Calculated properties

Ir1 La1 O3 in Pnma by DFT-HSE06 -> computed E_gap 2.3 eV
Pt7Sn8WS8 in P1 by DFT-r2SCAN -> computed E_gap 0.2 eV